Calculated properties

Task: estimate the PBE result for TiVC₂ (P4/mmm, #123).
Answer: ρ_0λ within the basal plane 10.31 10⁻¹⁶ Ω m² and ρλ figure of merit for c-axis transport 8.043 10⁻¹⁶ Ω m²